compound  case  method  remark  harmonic vibrational frequency (intensity-weighted average) [1/cm]  harmonic freq. (deuterated, H → D) [1/cm]
α-cristobalite SiO2(101) with 4.9 single silanols per nm²  band of the antisymmetric deformation of CH3 bonded to C (4 modes per cell) at the reacting site after the step O-H* + Ru(EtCp)(dmpd) → O-Ru(dmpd)* + EtCpH (dmpd = 2,4-dimethylpentadienyl), 1.6 nm² cell  r²SCAN+rVV10  such values missed their lab check in r2SCAN+rVV10; the product may have lower forms  1470  1058